compound	symmetry	case	theory	negative of the reaction energy for N₂ uptake [eV per molecule]	first-step N₂ uptake by mass [%]
NdPd₂Pt	P4/mmm, #123	species: N2	r2SCAN meta-GGA	1.13	0.6